Calculated properties

Crystal  Symmetry  System  Method  Remark  γ_surf [J/m^2]
CsRbSe₄Y₂  P6̄m2, #187  (112̄0) surface plane, slab thickness = 4.2 Å  SevenNet-0 (machine-learned potential)  -  0.3
GeIrSr₂  Amm2, #38  (110) surface plane, slab thickness = 9.5 Å  BLYP  doubtful: it includes the strain energy of another functional's geometry  0.5
V3Mo2Ru  Cmmm  (010) surface, 19.2 Å film  DFT-HSE06  doubtful: it includes the strain energy of another functional's geometry  3.1
Hf₂N₃Sc  P3̄m1, #164  (101̄0) surface plane, slab thickness = 13.7 Å  optB86b-vdW  doubtful: it includes the strain energy of another functional's geometry  3.4
Mg4Rh2SnGe  P-6m2  (11-20) surface, 11.0 Å film  PET-OMat-S (machine-learned potential)  -  1.0
CrNi₂  I4/mmm, #139  (001) surface plane, slab thickness = 10.7 Å  HISS  doubtful: it includes the strain energy of another functional's geometry  2.1
Ag2GeS2Se  Cmc21  (110) surface, 6.0 Å film  r²SCAN+SOC  doubtful: it includes the strain energy of another functional's geometry  0.3
CaCoRuSi₂  I4̄m2, #119  (100) surface plane, slab thickness = 8.0 Å  DFT-PBEsol  -  2.1